r²SCAN+rVV10//rev-vdW-DF2 predicts that EtCpH adsorbed on Si-terminated CoSi2(111) (EtCpH: 1-ethylcyclopentadiene) (remark: the same calculation in rev-vdW-DF2 missed its lab check) has an adsorption energy (negative if bound) of -1.48 eV and a formation energy (against CH4(g) and H2(g)) of 6.55 eV.
HSE06-D3//r²SCAN+rVV10 gives HBr on amorphous SiO₂ with 4.1 OH/nm² (coverage 0.69 per nm², intact) (remark: the same calculation in r2SCAN+rVV10 missed its lab check; one small patch, and a learned potential made the glass; the surface is metastable, as it has a lower form) an adsorption energy (negative if bound) of -0.48 eV.
HSE06-D3//r²SCAN+rVV10 gives SiH₃ on the 2×1 Si(100) surface, each dimer half OH- and half H-terminated, with the OH ends all on one side of the row (coverage 0.85 per nm², intact) (remark: not checked against measurements; at best metastable, as a reacted form is lower in r2SCAN+rVV10; a bond of the surface opens) an adsorption energy (negative if bound) of -1.00 eV.
RPBE-D3//r²SCAN+rVV10 predicts that adsorbed NH₂ on rutile TiO₂(110) after chlorination to 2.6 terminal plus 2.6 bridging Cl per nm² (coverage 0.87 per nm², intact) (remark: not checked against measurements; depends on the slab's thickness) has an adsorption energy (negative if bound) of -1.27 eV.